Computed values

r2SCAN+D3(BJ) gives GaBP2 in R3m, No. 160 a cell parameter a of 3.511 Å and a c-axis length of 17.55 Å. WC predicts that the (11-20) surface of Ga5As4Sb in R3m (8.1 Å film) has an EA of 3.9 eV. WC predicts that ordered PtGe0.5Si0.5 in Pmc21, No. 26 has a mean density of states in a window of roughly ±0.4 eV centred on E_F of 0.249 states/eV per atom. GGA-PBEsol predicts that a neutral Li interstitial in BN in P-6m2 (48-atom cell) has a calculated HOMO-LUMO gap of 0.000 eV. GGA-PBEsol predicts that a (010)-oriented surface of ordered Al0.5Ga0.5P0.5As0.25Sb0.25 in Cm, No. 8 (film thickness 4.0 Å) has an EA of 3.8 eV. GGA-PBE gives Sc4O3Se2S in C2, No. 5 a V/N of 17 Å^3/atom. PET-OMat-S (machine-learned potential) predicts that Sn3Si5 in Amm2 has an elastic-constant Debye temperature T_D of 327.5 K. GGA-PBEsol gives ordered Li2La2Si0.5Ge2.5 in Cm, No. 8 an energy relative to the composition-weighted average of Li2La2Ge3 and Li2La2Si3 in their Cmcm forms of -5.166 meV per atom. rev-vdW-DF2 predicts that a (001)-oriented surface of WPt in Pmma, No. 51 (film thickness 19.9 Å) has a vacuum work function of 5.4 eV. r²SCAN predicts that Pt7Au in Fm-3m has a B_0 of 256 GPa. r²SCAN gives Zn substituting for Al (site 2 of 5) in WMoAl10 in P312 (1 in 30) a mean density of states in a window of roughly ±0.4 eV centred on E_F of 0.188 states/eV per atom. HSE06@PBE predicts that the (100) surface of HfZrS4 in I-4m2 (10.1 Å film) has an EA of 4.7 eV. GGA-PBE gives a (11-20)-oriented surface of CuPt-type GaAs0.5Sb0.5 (film thickness 4.2 Å) an EA of 3.5 eV. r²SCAN gives a neutral titanium vacancy (V_Ti) (next to 3 C and 3 N) in Ti4CN3 in R-3m, No. 166 (supercell size: 32 atoms) a mean density of states in a window of roughly ±0.4 eV centred on E_F of 0.299 states/eV per atom. GGA-PBEsol predicts that BeO in P42/mnm has a cell parameter a of 4.608 Å and a c-axis length of 2.687 Å. When it is measured, a = 4.75, c = 2.74 Å (β, high-temperature phase, prepared at 2100 C, X-ray diffraction). PET-OMAD-S (machine-learned potential) gives the (110) surface of GaVS4 in Cmcm (5.6 Å film) a surface energy σ of 0.8 J m-2. MEAM (force field) gives the (100) surface of Fe2CoNi in Imm2 (6.2 Å film) a surface energy σ of 2.2 J m-2. GGA-PBEsol predicts that Ru substituting for Co in MoCoSi in F-43m (12.5% Ru) has a cell parameter a of 5.526 Å, an average nearest-neighbor distance at the 8-coordinate dopant site of 2.465 Å and a relative variation of the volume per atom of 1.944 %. r²SCAN gives hexagonal Lu2O3 (remark: doubtful: it includes the strain energy of another functional's geometry) a ΔH_f of -3.8 eV atom⁻¹. Experiment gives Lu2O3 (Ia-3) a formation enthalpy of -449 kcal/mol, or -3.89 eV/atom. mBJ predicts that ordered In0.125Ga0.375Al0.5P0.75As0.25 in Cm, No. 8 has an average electron effective mass of 0.25 mₑ. GGA-PBE gives the (110) surface of CsCl-type SiRu in Pm-3m (4.1 Å film) a mean density of states in a window of roughly ±0.2 eV centred on E_F of 0.773 states/eV per atom. GGA-PBE gives the (001) surface of SrZrO3 in Pnma (8.7 Å film) a surface energy σ of 1.1 J m-2. PET-OMAD-S (machine-learned potential) gives InAlNSb in R3m, No. 160 a C44 of 24.22 GPa, a VRH Poisson's ratio of 0.349, a v_L (polycrystal) of 4.348 km/s, a polycrystalline transverse sound velocity of 2.092 km/s and an elastic-constant Debye temperature T_D of 252.4 K. GGA-PBE predicts that a (001)-oriented surface of SrAg2Hg in Cmcm, No. 63 (film thickness 3.8 Å) has a mean density of states in a window of roughly ±0.2 eV centred on E_F of 0.515 states/eV per atom.